Calculated properties

PET-OMAD-S (machine-learned potential) predicts that Cs₂AgGaCl₆ (Fm-3m) has an enthalpy of formation of -1.41 eV per atom.
GGA-PBEsol gives ScGaAlN₃ (Imm2) (+0.75% uniaxial strain along [010]) (remark: without LO-TO splitting) a highest-frequency Γ mode without LO–TO splitting of 636 cm^-1.
GGA-PBEsol gives SrCaSb₄ (P-1) (-0.5% biaxial strain in the (001) plane) a DOS within ~0.4 eV of E_F of 0.319 states/eV per atom, a strain energy of 0.438 meV per atom and an average in-plane normal stress (+ tensile, − compressive) of -0.456 GPa.
r2SCAN+D3(BJ)-ATM predicts that WAl (Fd-3m) has a DOS within ~0.4 eV of E_F of 0.293 states/eV per atom, an isotropically averaged Drude plasma energy of 2.937 eV, a (ρλ)_avg over directions of 33.65 10⁻¹⁶ Ω m² and a ΔE (vs. P4/nmm phase) of 48.22 meV per atom.
GGA-PBEsol gives Mg₂HgZnTe₄ (I-42m) (remark: doubtful) a mean clamped-ion dielectric constant of 8.185 and a directionally averaged long-wavelength refractive index of 2.861.
rev-vdW-DF2 predicts that FrK₃I₄ (Cmmm) (remark: without LO-TO splitting) has a highest-frequency Γ mode without LO–TO splitting of 121 cm^-1.
rev-vdW-DF2 gives CrGe (chromium monogermanide) (P2₁3) (+0.5% biaxial strain in the (001) plane) a DOS within ~0.2 eV of E_F of 0.996 states/eV per atom, a spin polarization near E_F of 40.78 % and a largest atomic spin magnetic moment of 1.013 μB.
DD-RSH-CAM gives AgZnAsSe₄ (I-4) a calculated direct gap E_g,dir of 1.853 eV.
SOGGA predicts that Sr₂AlNbO₆ (strontium aluminum niobate) (Fm-3m) has a calculated energy band gap of 3.03 eV.
SevenNet-l3i5+D3(BJ) (machine-learned potential) gives NaInSnO4 (I-4) an enthalpy of formation of -1.49 eV per atom.
GGA-PBEsol gives VW (Fd-3m) (2 + 2 superlattice) a volume per atom of 14.3 A^3/atom.
r2SCAN+rVV10 gives Ti₄InO₂S (P-6m2) a volume per atom of 13.3 A^3/atom.
AM05 gives Rb₂CdF₂Cl₂ (I4/mmm) a softest optical mode frequency at q = 0 (negative if unstable) of 55.28 cm^-1.
GGA-PBEsol gives EuCo₂Ge₂ (I4/mmm) (remark: without LO-TO splitting) a highest-frequency Γ mode without LO–TO splitting of 302 cm^-1.
OFR2 gives YCuAl (P-62m) a DOS within ~0.2 eV of E_F of 0.497 states/eV per atom.
SevenNet-0 (machine-learned potential) predicts that Cs₂ThPbSeS₃ (Pm) has a volume per atom of 33.9 A^3/atom.